Simulation summary

With PET-OMat-S (machine-learned potential), we obtain for IrAg3 (Pmm2) a volume per atom of 16.7 A^3/atom.
Calculations on Mn₆NiAlC₂ (P4/mmm) with PET-OMat-S (machine-learned potential) yield a min. optical phonon freq. at Γ (imag. as negative) of 121.0 cm^-1.
With r2SCAN, we obtain for Pd (I4/mmm) a cell parameter a of 3.244 Å, a c-axis lattice parameter of 2.871 Å, a crystal density of 11.70 g/cm³, a nearest-neighbor distance averaged over all atoms of 2.706 Å and a shortest Pd–X distance (X any atom) of 2.706 Å. In the lab, Pd (Fm-3m) shows a density of 12 g/cm³ (near STP).
Calculations on ordered In₀.₇₅Ga₀.₂₅Te₀.₅Se₀.₅ (F222) with MACE-MPA-0 (machine-learned potential) (remark: without LO-TO splitting) yield a top zone-centre optical mode of 209 cm^-1.